Simulation summary

α-cristobalite SiO2(101) with 4.9 single silanols per nm², N atom (in C8H20HfN2; bonded to 2 C and Hf; one of 2 alike) of the adsorbed product of the step O-Hf(NEt2)3* + H → O-Hf(NEt2)2* + HNEt2 (earlier: Hf(NEt2)4 binds at O-H and loses NEt2 as HNEt2), coverage 0.61 per nm² by r2SCAN on r2SCAN+rVV10 geometries (remark: the product may have lower forms) -> N Bader charge (ground state) -1.29 e, final-state partial charge on N from Bader analysis, including the charge of the core hole -1.20 e, increase in the adsorbate's Bader electron population with the core hole (an overestimate of the charge transfer) 0.14, difference between the highest and lowest initial-state N 1s shifts of like atoms 0.09 eV